When PdNa2O3 [C2/m, no. 12] (temp. 600 K) is calculated with DFT (r2SCAN), the frequency below which phonons contribute 50% of κL is 99 1/cm and the frequency below which phonons contribute 90% of κL is 233 1/cm.
We ran r2SCAN+rVV10 on In2BaTe2Se2 [Cccm, no. 66] (temp. 300 K) and found that its frequency below which phonons contribute 50% of κL is 27 1/cm and its frequency below which phonons contribute 90% of κL is 82 1/cm.
We ran r2SCAN+rVV10 on Fe2RaSe4 [I4/m, no. 87] (temp. 300 K) and found that its frequency below which phonons contribute 50% of κL is 74 1/cm and its frequency below which phonons contribute 90% of κL is 266 1/cm.
We ran DFT (r2SCAN) on ZnGeAs2 [P-4m2, no. 115] (temp. 600 K) and found that its frequency below which phonons contribute 50% of κL is 51 1/cm and its frequency below which phonons contribute 90% of κL is 117 1/cm.
When Mg2Si2As3P [C2, no. 5] (temp. 300 K) is calculated with DFT (r2SCAN), the frequency below which phonons contribute 50% of κL is 48 1/cm and the frequency below which phonons contribute 90% of κL is 118 1/cm.
We ran r2SCAN+rVV10 on Pt2Se3S [P-3m1] (at 300 K) and found that its frequency below which phonons contribute 50% of κL is 58 1/cm and its frequency below which phonons contribute 90% of κL is 115 1/cm.
When ZnHoCsSe3 [Cmcm, no. 63] (temp. 300 K) is calculated with r2SCAN+rVV10, the frequency below which phonons contribute 50% of κL is 39 1/cm and the frequency below which phonons contribute 90% of κL is 102 1/cm.
When BiInPt2Ti2 [I-42d, no. 122] (temp. 300 K) is calculated with DFT (r2SCAN), the frequency below which phonons contribute 50% of κL is 38 1/cm and the frequency below which phonons contribute 90% of κL is 90 1/cm.
When RbVP2S7 [C2] (at 300 K) is calculated with r2SCAN+rVV10, the frequency below which phonons contribute 50% of κL is 49 1/cm and the frequency below which phonons contribute 90% of κL is 246 1/cm.
We ran DFT (r2SCAN) on C49 HfSi2 (temp. 300 K) and found that its frequency below which phonons contribute 50% of κL is 78 1/cm and its frequency below which phonons contribute 90% of κL is 247 1/cm.
When Sn3Ba2O8 [C2/m, no. 12] (temp. 600 K) is calculated with DFT (r2SCAN), the frequency below which phonons contribute 50% of κL is 51 1/cm and the frequency below which phonons contribute 90% of κL is 155 1/cm.
We ran r2SCAN+rVV10 on InGdBa3S6 [R-3c, no. 167] (temp. 600 K) and found that its frequency below which phonons contribute 50% of κL is 34 1/cm and its frequency below which phonons contribute 90% of κL is 119 1/cm.